{"formula": "gaseous MgCp2(OMe2)", "xc": "PBE0-D3(BJ)", "minimum Mg-C distance from the central atom to a ligand [angstrom]": 2.369, "longest Mg-C bond length, centre to ligand [angstrom]": 2.463, "Mg-L bond length (L bound through O) [angstrom]": 2.207, "IAO charge on the central Mg [e]": 1.76, "QTAIM atomic charge q(Mg) at the central atom [e]": 1.74}
{"formula": "gaseous MgCp(CF3)", "xc": "PBE0-D3(BJ)", "minimum Mg-C distance from the central atom to a ligand [angstrom]": 2.139, "longest Mg-C bond length, centre to ligand [angstrom]": 2.295, "IAO charge on the central Mg [e]": 1.59, "QTAIM atomic charge q(Mg) at the central atom [e]": 1.65}
{"formula": "gaseous [Mg(iBu)2]2", "xc": "PBE0-D3(BJ)", "minimum Mg-C distance from the central atom to a ligand [angstrom]": 2.100, "longest Mg-C bond length, centre to ligand [angstrom]": 2.276, "IAO charge on the central Mg [e]": 1.43, "QTAIM atomic charge q(Mg) at the central atom [e]": 1.62, "d(M···M), M = central atom [angstrom]": 2.710}
{"formula": "gaseous MgCp⁻", "case": "singlet, anion of: (cyclopentadienyl)magnesium", "xc": "ωB97X-D3(BJ)", "shortest Mg–C bond length (central atom to ligand) [angstrom]": 2.865, "longest Mg–C distance from the central atom to a ligand [angstrom]": 2.874}
{"formula": "gaseous MgCp(NH2)", "xc": "PBE0-D3(BJ)", "minimum Mg-C distance from the central atom to a ligand [angstrom]": 2.309, "longest Mg-C bond length, centre to ligand [angstrom]": 2.313, "Mg-L bond length (L bound through N) [angstrom]": 1.889, "IAO charge on the central Mg [e]": 1.70, "QTAIM atomic charge q(Mg) at the central atom [e]": 1.70}
{"formula": "gaseous MgCp(iBu)", "xc": "PBE0-D3(BJ)", "minimum Mg-C distance from the central atom to a ligand [angstrom]": 2.098, "longest Mg-C bond length, centre to ligand [angstrom]": 2.328, "IAO charge on the central Mg [e]": 1.52, "QTAIM atomic charge q(Mg) at the central atom [e]": 1.60}
{"formula": "gaseous Mg(allyl)2", "xc": "PBE0-D3(BJ)", "minimum Mg-C distance from the central atom to a ligand [angstrom]": 2.221, "longest Mg-C bond length, centre to ligand [angstrom]": 2.309, "IAO charge on the central Mg [e]": 1.73, "QTAIM atomic charge q(Mg) at the central atom [e]": 1.68}
{"formula": "gaseous MgMe2⁺", "case": "doublet, cation of: dimethylmagnesium", "xc": "ωB97X-D3(BJ)", "shortest Mg–C bond length (central atom to ligand) [angstrom]": 2.126, "longest Mg–C distance from the central atom to a ligand [angstrom]": 2.213, "θ_C-Mg-C [degrees]": 179}